First-principles data

BeCu2SnTe4 [I-4]
functional: HSE
energy of formation: -0.3 eV/atom